compound & space group & theory & V/N [Å^3/atom] \\
\hline
LuTaO3(TeO3) & Pna2_1 & r2SCANh & 13.3 \\
Sc5Mg3Pt2Cd2 & F-43m & DFT (r2SCAN) & 21.7 \\
MgMnNi6 & Fm-3m & DFT (r2SCAN) & 11.4 \\
cubic CsFeO2 & - & r2SCAN+U+rVV10 & 19.2 \\